{"formula": "monoclinic Mn3In2F8", "sg": "C2/m", "xc": "r2SCAN+U+rVV10 and HSE06", "static dielectric constant ε0": 8}
{"formula": "rhombohedral NaSr3NbO6", "sg": "R-3c", "xc": "r2SCAN", "static dielectric constant ε0": 18}